[r2SCAN meta-GGA] Cl interstitial defect in amorphous In2O3, site where it relaxes to chloride at q = -1, with Cl–In bonds of 2.56 and 2.97 Å, Fermi level at the CBM, referenced to ½Cl2 (remark: a learned potential made the glass; not checked against measurements; one site in one model): energy of formation for charge state -1 = -0.49 eV
[rev-vdW-DF2] Ta(CH2) adspecies on the Si termination of TaSi2(10-12) (remark: this method missed its lab check): formation energy referenced to solid Ta and gas-phase CH4 and H2 = 1.13 eV
[rev-vdW-DF2] CH2C(O)CHCO on Ru(0001) (remark: this method missed its lab check): E_f [CH4(g)/H2O(g)/H2(g) reference] = 3.56 eV
[optB88-vdW//rev-vdW-DF2] BF2 on Mo(321) (remark: the same calculation in rev-vdW-DF2 missed its lab check): E_f [HF(g)/BH3(g)/H2(g) reference] = -3.57 eV
[rev-vdW-DF2] adsorbed CH3NHCHCH on Co/Si-terminated CoSi(100) (remark: this method missed its lab check): E_f [CH4(g)/NH3(g)/H2(g) reference] = 2.56 eV
[HISS] H_i in a-In-Ga-Zn-O (In:Ga:Zn = 2:2:1), averaged over sites, E_F = CBM, ½H2 reference (remark: a learned potential made the glass; not checked against measurements): energy of formation for charge state +1 = -0.36 eV, formation energy in charge state -1 (hydride configurations only for charge -1) = 0.83 eV
[RPBE//rev-vdW-DF2] Al(CH3)3Cl adspecies on the Al termination of RuAl(100) (remark: the same calculation in rev-vdW-DF2 missed its lab check; an adsorbate has partly split): energy of formation from Al(s), CH4(g), HCl(g) and H2(g) = 0.16 eV
[RPBE//rev-vdW-DF2] CH2NH2 on Si-terminated tetragonal MoSi2(112) (remark: the same calculation in rev-vdW-DF2 missed its lab check): E_f [CH4(g)/NH3(g)/H2(g) reference] = 1.02 eV
[HISS] interstitial Cl in amorphous In-Ga-Zn oxide (In:Ga:Zn = 3:1:1), mean over sites, Fermi level at the conduction band minimum, against ½Cl2 (remark: a learned potential made the glass; not checked against measurements): energy of formation for charge state -1 = -1.03 eV
[r²SCAN+rVV10//rev-vdW-DF2] adsorbed Ta(NH2)Cl2 species on the N-terminated (10-11) facet of ε-phase TaN (remark: the same calculation in rev-vdW-DF2 missed its lab check): energy of formation from Ta(s), HCl(g), NH3(g) and H2(g) = -5.64 eV
[HSE06 hybrid DFT] oxygen vacancy occupied by one hydrogen atom in amorphous InGaZnO4 (quench rate 270 K/ps), averaged over 4 sites coordinated by 2 In and 1 Ga, E_F at the CBM, referenced to ½O2 and ½H2 (remark: a learned potential made the glass; not checked against measurements; some of its traps are shallow in r2SCAN, and may ionise in a larger cell): energy of formation for charge state -1 = 3.83 eV
[optB88-vdW//rev-vdW-DF2] BCl on W(110) (remark: the same calculation in rev-vdW-DF2 missed its lab check): E_f [BH3(g)/HCl(g)/H2(g) reference] = -2.52 eV
[rev-vdW-DF2] HCO on the (111) surface of iridium precovered with 13.6 fluorine atoms per nm², supercell area of 1.03 nm² (remark: this method missed its lab check on clean surfaces): E_f [CH4(g)/H2O(g)/H2(g) reference] = 0.74 eV, shift in adsorption energy vs. the clean surface (positive if weaker) = -0.40 eV
[HSE06 hybrid DFT] Ga vacancy near the interface of Al2O3 on GaN(0001), 4.2 Å into the GaN from interface 2, the N face, (000-1), of GaN against Al2O3, at a site bonded to 4 N, Fermi level at the VBM of GaN, against α-Ga (remark: one site in one model; the defect moves or rebonds away from this site; includes a wider rearrangement of the stack; not converged with the cell's size; a hybrid's energy for a metal is a doubtful reference; not checked against measurements): formation energy for a defect charge of +3 = 4.65 eV, formation energy for a defect charge of +2 = 5.93 eV
[r2SCAN meta-GGA] a-HfO2/a-In3GaZn2O8 interface with a nearby oxygen vacancy, 4.0 Å from interface 1 in a-In3GaZn2O8, coordinated by 3 In and 1 Zn, E_F at the a-In3GaZn2O8 VBM, chemical potential referenced to O2 molecules (remark: one site in one model; the defect moves or rebonds away from this site; not converged with the cell's size; not checked against measurements): formation energy for a defect charge of 0 = 2.99 eV
[HSE06 hybrid DFT] O-site F dopant in amorphous InGaZnO (In/Ga/Zn = 1/2/1), host O site with Zn/In/Ga/In neighbours originally at 1.99/2.16/2.18/2.23 Å, E_F at CB minimum, w.r.t. ½F2 and ½O2 (remark: a learned potential made the glass; not checked against measurements; one site in one model): energy of formation for charge state +1 = -1.03 eV
[rev-vdW-DF2] CH3C(N)CHO on Cu(111) (remark: this method missed its lab check): formation energy referenced to gas-phase CH4, NH3, H2O and H2 = 4.16 eV
[HISS] H interstitial close to the Si(001)/Si4O5N2 interface, 0.1 Å into the Si from interface 1, bonded to 1 N at charge +1, bonded to 1 Si at charge -1, Fermi level at the VBM of Si, against H2 molecules (remark: one site in one model; not checked against measurements): formation energy for a defect charge of +1 = -0.42 eV, formation energy for a defect charge of 0 = 1.12 eV, formation energy for a defect charge of -1 = 2.26 eV
[RPBE//rev-vdW-DF2] CH2CHCH2 on Al-terminated θ-CuAl2(001) (remark: the same calculation in rev-vdW-DF2 missed its lab check): energy of formation from CH4(g) and H2(g) = 2.97 eV
[rev-vdW-DF2] SiH3 on Ti-covered, Si-terminated TiSi2(111) (C54 phase, Ti coverage 17.6 nm⁻²), supercell area of 1.36 nm² (remark: this method missed its lab check on clean surfaces; the program warned about an electronic state; an adsorbed state may be short-lived): energy of formation from SiH4(g) and H2(g) = -2.10 eV, shift in adsorption energy vs. the clean surface (positive if weaker) = -1.69 eV
[r2SCAN meta-GGA] fluorine substituting for oxygen in amorphous indium zinc oxide with In:Zn = 1:1, O site, pre-defect bonds 1.87/1.95 Å to Zn and 2.03 Å to In, E_F = E_C, vs. ½F2 and ½O2 (remark: a learned potential made the glass; not checked against measurements; one site in one model; in a larger cell the conduction band may take its electrons): energy of formation for charge state -1 = -0.24 eV
[HSE06 hybrid DFT] self-trapped-hole peroxide state (q = +2) in amorphous Ga2O3, on atoms within a few Å of an O site at the top of the valence band, originally bonded to Ga at 1.76 Å, Ga at 1.83 Å, Fermi level at the conduction band minimum, against the perfect film (remark: a learned potential made the glass; not checked against measurements, and a related check on crystals missed; one site in one model): energy of formation for charge state +2 = 4.43 eV
[RPBE//rev-vdW-DF2] CNH2/TiSi(210) (Si termination, lattice parameters b < c < a) (remark: the same calculation in rev-vdW-DF2 missed its lab check): E_f [CH4(g)/NH3(g)/H2(g) reference] = 2.04 eV
[HSE06 (relaxed in HSE06)] O-site F dopant in amorphous InGaZnO (In/Ga/Zn = 1/3/6), oxygen position formerly bound to gallium (1.79 Å) and zinc (1.90, 2.00 Å), electron chemical potential at the CBM, atomic references ½F2 and ½O2 (remark: a learned potential made the glass; not checked against measurements; one site in one model): energy of formation for charge state -1 = 0.51 eV